Simulation summary

Compound & Space group & Functional & ΔE$_{f}$ [eV/atom] \\
\hline
Ni$_{2}$YGe$_{2}$ & I4/mmm, no. 139 & PBE & -0.7 \\